Ga4Sb3P (#215) was studied in r2SCAN (remark: without LO-TO splitting), where its maximum zone-center phonon frequency (no LO-TO splitting) equals 309 cm^-1.
Within PBEsol, tricobalt nitride (#187) (remark: without LO-TO splitting) is found to have a maximum zone-center phonon frequency (no LO-TO splitting) of 553 cm^-1.
Within PBEsol, PdIrSi2 (#26) (remark: without LO-TO splitting) is found to have a maximum zone-center phonon frequency (no LO-TO splitting) of 423 cm^-1.
Within r2SCAN, Ag2CuSiTe4 (I-42m) (+2% uniaxial strain along [001]) (remark: without LO-TO splitting) is found to have a maximum zone-center phonon frequency (no LO-TO splitting) of 320 cm^-1.
Cd2GaBiO6 (R3) (on the lattice of Cd2AlBiO6) was studied in PBEsol (remark: without LO-TO splitting), where its maximum zone-center phonon frequency (no LO-TO splitting) equals 657 cm^-1.
CuAu-ordered GaAlAs2 (P-4m2) (at 2 GPa) was studied in r2SCAN (remark: without LO-TO splitting), where its maximum zone-center phonon frequency (no LO-TO splitting) equals 385 cm^-1.
Within PET-OMAD-S (machine-learned potential), GaRuSr2 (#160) (remark: without LO-TO splitting) is found to have a maximum zone-center phonon frequency (no LO-TO splitting) of 253 cm^-1.
Within LDA, Sn3SeTe2 (#156) (remark: without LO-TO splitting) is found to have a maximum zone-center phonon frequency (no LO-TO splitting) of 145 cm^-1.
GaPt2TiSr (#119) ((001)-plane biaxial strain: -1%) was studied in PET-OMAD-S (machine-learned potential) (remark: without LO-TO splitting), where its maximum zone-center phonon frequency (no LO-TO splitting) equals 248 cm^-1.
Within BLYP+D3, α-oxygen (O) (at 6 GPa) (remark: without LO-TO splitting) is found to have a maximum zone-center phonon frequency (no LO-TO splitting) of 1496 cm^-1.
Within rVV10, Sn2CdI6 (#12) (uniaxially strained by +1% along [100]) (remark: without LO-TO splitting) is found to have a maximum zone-center phonon frequency (no LO-TO splitting) of 132 cm^-1.
Within HSE06, NbYSi (#129) (remark: without LO-TO splitting) is found to have a maximum zone-center phonon frequency (no LO-TO splitting) of 321 cm^-1.
Within r2SCAN, Ba3Lu2O7 (I4/mmm) (remark: without LO-TO splitting) is found to have a maximum zone-center phonon frequency (no LO-TO splitting) of 537 cm^-1.
Within r²SCAN+D3(BJ), Sc2H2ClBr3 (#156) (remark: without LO-TO splitting) is found to have a maximum zone-center phonon frequency (no LO-TO splitting) of 1118 cm^-1.
Within HSE06, Zn4HgTe5 (#160) (uniaxially strained by +1.5% along [1-100]) (remark: without LO-TO splitting) is found to have a maximum zone-center phonon frequency (no LO-TO splitting) of 194 cm^-1.
PbLi2GeS4 (#121) was studied in r2SCAN (remark: without LO-TO splitting), where its maximum zone-center phonon frequency (no LO-TO splitting) equals 391 cm^-1.
Zn2Ni3W (#123) was studied in r2SCAN (remark: without LO-TO splitting), where its maximum zone-center phonon frequency (no LO-TO splitting) equals 261 cm^-1.
Within MACE-MPA-0 (machine-learned potential), PtSrGe2 (#166) (remark: without LO-TO splitting) is found to have a maximum zone-center phonon frequency (no LO-TO splitting) of 165 cm^-1.
Sr2PbO4 (Pbam) was studied in PBEsol (remark: without LO-TO splitting), where its maximum zone-center phonon frequency (no LO-TO splitting) equals 514 cm^-1.
Within PET-OMat-S (machine-learned potential), HgZr2ScN (#123) (remark: without LO-TO splitting) is found to have a maximum zone-center phonon frequency (no LO-TO splitting) of 529 cm^-1.
Cu2ZrTi (#99) (constrained to the HfZrCu2 lattice) was studied in PBEsol (remark: without LO-TO splitting), where its maximum zone-center phonon frequency (no LO-TO splitting) equals 239 cm^-1.
Within GAM, Al2CuRh (#123) (remark: without LO-TO splitting) is found to have a maximum zone-center phonon frequency (no LO-TO splitting) of 357 cm^-1.
Within r2SCAN, Al3GaN3P (#8) (remark: without LO-TO splitting) is found to have a maximum zone-center phonon frequency (no LO-TO splitting) of 662 cm^-1.
Within MACE-MPA-0 (machine-learned potential), Zn2La2AsSbO2 (#99) ((001)-plane biaxial strain: +1.6%) (remark: without LO-TO splitting) is found to have a maximum zone-center phonon frequency (no LO-TO splitting) of 406 cm^-1.
Within WC, CdK2SiTe4 (#121) (remark: without LO-TO splitting) is found to have a maximum zone-center phonon frequency (no LO-TO splitting) of 334 cm^-1.
CdZn2HgSSe3 (#8) was studied in Stillinger-Weber (force field) (remark: without LO-TO splitting), where its maximum zone-center phonon frequency (no LO-TO splitting) equals 421 cm^-1.
Within r²SCAN+D3(BJ), SnZn2Se4 (#82) (remark: without LO-TO splitting) is found to have a maximum zone-center phonon frequency (no LO-TO splitting) of 247 cm^-1.
Within PET-MAD-S 1.6 (machine-learned potential), ZrCaTeO6 (#149) (remark: without LO-TO splitting) is found to have a maximum zone-center phonon frequency (no LO-TO splitting) of 685 cm^-1.
Within HSE06, ZnAl (R-3m) (remark: without LO-TO splitting) is found to have a maximum zone-center phonon frequency (no LO-TO splitting) of 298 cm^-1.
YCsSTe (#160) was studied in PET-MAD-S 1.6 (machine-learned potential) (remark: without LO-TO splitting), where its maximum zone-center phonon frequency (no LO-TO splitting) equals 238 cm^-1.
CaAuInGa (C2/m) (at 4.5 GPa) was studied in r2SCAN (remark: without LO-TO splitting), where its maximum zone-center phonon frequency (no LO-TO splitting) equals 223 cm^-1.
Within PBEsol, Hf2NaN3 (#164) (+1% biaxial (0001) strain at constant perpendicular cell length) (remark: without LO-TO splitting) is found to have a maximum zone-center phonon frequency (no LO-TO splitting) of 621 cm^-1.